First-principles data

[GGA-PBEsol] Ga₄Te₂SeS, 2D sheet, +2.4% biaxial strain in its plane (remark: doubtful): electron affinity (EA) = 4.27 eV